Calculated properties

Calculations on an intermediate of the gas-phase oxidative addition NbCp(CO)3 + SiH2Cl2 → NbH(SiHCl2)Cp(CO)3 (spin singlet, original and newly formed bonds coexisting) with ωB97M-V//ωB97X-D3(BJ) (remark: not checked against measurements) yield a 298 K enthalpy referenced to the isolated reactants of -98.4 kJ mol⁻¹.
Calculations on the product complex of the gas-phase silylation Ti(N(CH3)2)2Cl2 + Si2H6 → Ti(N(CH3)2)(SiH3)Cl2 + SiH3N(CH3)2 (spin multiplicity 1) with r²SCAN-D4//ωB97X-D3(BJ) (remark: not checked against measurements) yield a 298 K enthalpy referenced to the isolated reactants of 38.9 kJ mol⁻¹.
Calculations on the exit-channel complex of the gas-phase WO2(C2H5)Cl + Zn(C2H5)2 → WO2(C2H5)2 + Zn(C2H5)Cl ligand exchange (spin multiplicity 1) with r²SCAN-D4//ωB97X-D3(BJ) (remark: not checked against measurements) yield a 298 K enthalpy referenced to the isolated reactants of -107.3 kJ mol⁻¹.
Calculations on an intermediate of the gas-phase oxidative addition Ir(C2H4)(acac) + CH4 → IrH(C2H4)(acac)(CH3) (singlet, with both the old and the new bonds; acac: acetylacetonate) with PW6B95-D3(BJ)//ωB97X-D3(BJ) (remark: not checked against measurements) yield a 298 K enthalpy referenced to the isolated reactants of -68.5 kJ mol⁻¹.
Calculations on the entrance-channel complex of the gas-phase IrH(PF3)4 + NH2 → Ir(PF3)4 + NH3 abstraction (doublet state) with r²SCAN-D4//ωB97X-D3(BJ) (remark: not checked against measurements; strong spin-orbit coupling is left out) yield a 298 K enthalpy referenced to the isolated reactants of -6.6 kJ mol⁻¹.
Calculations on the reactant complex (RC) of the protolysis CuI(g) + H2O2(g) → Cu(OOH)(g) + HI(g) (spin multiplicity 1) with PBE0-D3(BJ)//ωB97X-D3(BJ) (remark: not checked against measurements) yield a 298 K enthalpy referenced to the isolated reactants of -83.2 kJ mol⁻¹.
With ωB97M-V//ωB97X-D3(BJ), we obtain for the association complex formed by CuI and SiH(CH3)3 in the gas phase before they exchange ligands to yield CuH and SiI(CH3)3 (spin multiplicity 1) (remark: not checked against measurements) a 298 K enthalpy referenced to the isolated reactants of -99.7 kJ mol⁻¹.
Calculations on the reactant complex of the gas-phase protolysis Cu(hfac)(cod) + CH3OH → Cu(CH3O)(cod) + Hhfac (singlet; Hhfac: hexafluoroacetylacetone (enol), cod: 1,5-cyclooctadiene, hfac: hexafluoroacetylacetonate) with PBE0-D3(BJ)//ωB97X-D3(BJ) (remark: not checked against measurements) yield a 298 K enthalpy referenced to the isolated reactants of -30.7 kJ mol⁻¹.
With PBE0-D3(BJ)//ωB97X-D3(BJ), we obtain for the pre-reactive complex in the gas-phase insertion reaction of GaF3 with SiHCl to give Ga(SiHClF)F2 (spin multiplicity 1) (remark: not checked against measurements) a 298 K enthalpy referenced to the isolated reactants of -144.9 kJ mol⁻¹.
With PBE0-D3(BJ)//ωB97X-D3(BJ), we obtain for the product complex of the gas-phase ligand exchange NbH3F2 + AlH3 → NbH4F + AlH2F (singlet) (remark: not checked against measurements) a 298 K enthalpy referenced to the isolated reactants of -151.5 kJ mol⁻¹.
With ωB97M-V//ωB97X-D3(BJ), we obtain for the exit-channel complex of the gas-phase GaF3 + SnCl4 → GaClF2 + SnCl3F ligand exchange (spin multiplicity 1) (remark: not checked against measurements) a 298 K enthalpy referenced to the isolated reactants of -111.0 kJ mol⁻¹.
Calculations on the reactant complex (RC) of the protolysis AlF3(g) + HBr(g) → AlBrF2(g) + HF(g) (spin multiplicity 1) with PW6B95-D3(BJ)//ωB97X-D3(BJ) (remark: not checked against measurements) yield a 298 K enthalpy referenced to the isolated reactants of -46.5 kJ mol⁻¹.